formula	system	theory	remark	ε(0/-1) − E_VBM, 4H-SiC [eV]	ε(-1/-2) − E_VBM, 4H-SiC [eV]
silicon substituted for carbon near the interface of SiO2 with the (1-100) face of 4H-SiC	distance to interface 1 = 0.2 Å, in a-SiO2, nearest neighbors 1 × O, 3 × Si	TASK	one site in one model; one charge is only metastable; the same calculation in HSE06 missed its lab check	3.43	3.82